DFT results

Task: estimate the PBEsol result for RbNaCu₂Se₂ [P3̄m1].
Answer: mean atomic volume 22 Å³/atom

Task: estimate the PET-OMat-S (machine-learned potential) result for Cd4TeO3 [P-43m].
Answer: mean atomic volume 21 Å³/atom

Q: What does r²SCAN+rVV10 give for chalcopyrite CdSnAs₂ (-1.5% (100) biaxial strain)?
A: The mean atomic volume is 28 Å³/atom.

Task: estimate the r2SCAN result for GaAlB₂As₄ [Amm2].
Answer: mean atomic volume 18 Å³/atom